First-principles data

Q: What does optB88-vdW give for the (100) surface of LaFeSi2 [Cmcm] (8.2 Å film)?
A: The N(E) within ~0.2 eV of E_F is 0.775 states/eV per atom, the spin polarisation in the vicinity of the Fermi level is -24.42 % and the largest local magnetic moment (spin contribution) is 1.866 μ_B.

Q: What does BEEF-vdW give for the SnHgCa (10-10) surface [P63mc] (d_slab = 12.5 Å)?
A: The N(E) within ~0.2 eV of E_F is 0.433 states/eV per atom.

Q: What does r2SCAN give for the Sn2CuAu (11-20) surface [R-3] (d_slab = 3.7 Å)?
A: The N(E) within ~0.2 eV of E_F is 0.571 states/eV per atom.

Task: estimate the PBEsol result for the Ga3Sr2 (001) surface [Cmcm] (d_slab = 10.8 Å).
Answer: N(E) within ~0.2 eV of E_F 0.661 states/eV per atom

Q: What does PBEsol give for the AgScGe (10-10) surface [P-62m] (d_slab = 7.9 Å)?
A: The N(E) within ~0.2 eV of E_F is 0.528 states/eV per atom.

Task: estimate the PBEsol result for the NiTiMg (100) surface [P4/nmm] (d_slab = 4.5 Å).
Answer: N(E) within ~0.2 eV of E_F 1.231 states/eV per atom

Task: estimate the PBEsol result for a (110) film of Ru2CoCuAl4 (about 8 Å thick).
Answer: N(E) within ~0.2 eV of E_F 0.641 states/eV per atom and largest local magnetic moment (spin contribution) 0.000 μ_B

Q: What does r2SCAN+SOC give for the AgAuSr (110) surface [Pnma] (d_slab = 6.0 Å)?
A: The N(E) within ~0.2 eV of E_F is 0.297 states/eV per atom.